crystal	case	theory	remark	result
amorphous Al₂O₃ with a surface OH density of 7.2 nm⁻²	surface O atom (bonded to H and 2 Al; donating an H bond to O; 2.5 Å below the adsorbate-free surface's top heavy atom) beside reacted MeSO3H (split into CH3O3S (on Al) and H (on O)), adsorbate coverage of 0.90 per nm²	r2SCAN+rVV10	one small patch, and a learned potential made the glass; the surface is metastable, as it has a lower form; other products may be lower	interatomic distance between bonded O and H atoms 1.02 Å; O-Al bond length (min) 1.80 Å; longest O-Al bond distance 1.81 Å; H···O distance as donor D in D–H···O 1.58 Å
α-cristobalite SiO₂(101) with 4.9 Q³ silanols/nm²	O atom (in Cl3H2HfO3Zr; bonded to H and Zr; accepting an H bond from O) of the adsorbed product of the step Zr-O-H* + HfCl4 → Zr-O-HfCl3* + HCl (earlier: ZrCl4 binds at O-H and loses Cl as HCl, then H2O replaces the grafted group's Cl with OH, releasing HCl (three times)), adsorbate coverage of 0.61 per nm²	r2SCAN+rVV10	the product may have lower forms	interatomic distance between bonded O and H atoms 0.96 Å; interatomic distance between bonded O and Zr atoms 1.97 Å; length of the hydrogen bond accepted from oxygen, measured between H and the acceptor 1.89 Å; z − z(top heavy atom of the adsorbate-free surface) 1.7 Å